{"formula": "SiPdGe", "sg": "P4/nmm", "xc": "DFT (LDA)", "remark": "doubtful: it includes the strain energy of another functional's geometry", "ΔEf [eV atom⁻¹]": 0.02}